DFT results

We ran PBEsol on YTi2AlC in P4/mmm (remark: doubtful: the cell and its end members may not have kept one structure) and found that its energy relative to the composition-weighted average of Y3AlC and Ti3AlC in their Pm-3m forms is 139.1 meV/atom.